First-principles data

TiZr2HfSi4 (Pm) (-1% (001) biaxial strain) was studied in r²SCAN, where its lattice parameter along the a axis equals 6.793 Å, its cell parameter along the b axis equals 3.709 Å, its cell length c equals 10.49 Å, its volumetric mass density equals 6.545 g/cm^3, its avg. NN distance r_NN equals 2.543 Å and its minimum first-shell coordination distance d_min of Zr equals 2.669 Å.
MoSn3S8 (R-3m) was studied in GGA-PBE, where its lattice parameter along the a axis equals 7.492 Å, its cell length c equals 17.81 Å, its volumetric mass density equals 4.077 g/cm^3, its avg. NN distance r_NN equals 2.519 Å, its minimum first-shell coordination distance d_min of Mo equals 2.456 Å and its maximum distance from Mo to its first-shell neighbors equals 2.456 Å.
OsK2Cl4Br2 (Imm2) (at a pressure of 1.5 GPa) was studied in GGA-PBEsol, where its lattice parameter along the a axis equals 6.879 Å, its cell parameter along the b axis equals 9.539 Å, its cell length c equals 6.834 Å, its volumetric mass density equals 4.222 g/cm^3, its avg. NN distance r_NN equals 2.589 Å and its minimum first-shell coordination distance d_min of Os equals 2.316 Å.
Within GGA-PBEsol, SnGe (F-43m) is found to have a lattice parameter along the a axis of 6.113 Å, a volumetric mass density of 5.563 g/cm^3 and an avg. NN distance r_NN of 2.647 Å.
MoLa2N2O2 (P-6m2) was studied in GGA-PBE, where its lattice parameter along the a axis equals 3.524 Å, its cell length c equals 10.00 Å, its volumetric mass density equals 6.698 g/cm^3, its avg. NN distance r_NN equals 2.237 Å, its minimum first-shell coordination distance d_min of O equals 2.096 Å and its maximum distance from O to its first-shell neighbors equals 2.096 Å.
HfWCo (Fmmm) was studied in GGA-PBEsol, where its lattice parameter along the a axis equals 4.917 Å, its cell parameter along the b axis equals 8.551 Å, its cell length c equals 8.638 Å, its volumetric mass density equals 15.41 g/cm^3, its avg. NN distance r_NN equals 2.548 Å and its minimum first-shell coordination distance d_min of Co equals 2.458 Å.
Ga5AsSb4 (I-4) was studied in GGA-PBEsol, where its lattice parameter along the a axis equals 9.519 Å, its cell length c equals 6.024 Å, its volumetric mass density equals 5.540 g/cm^3 and its avg. NN distance r_NN equals 2.555 Å.
HgCd4Se2Te3 (Imm2) was studied in GGA-PBEsol, where its lattice parameter along the a axis equals 4.503 Å, its cell parameter along the b axis equals 4.504 Å, its cell length c equals 31.35 Å, its volumetric mass density equals 6.219 g/cm^3, its avg. NN distance r_NN equals 2.731 Å and its minimum first-shell coordination distance d_min of Hg equals 2.804 Å.